Computed values

Ge2SnSiO8 in P1 was studied in LAK (remark: doubtful: it includes the strain energy of another functional's geometry), where its mixing energy relative to GeSiO4 and GeSnO4 in the C2 structure equals -3.326 meV per atom.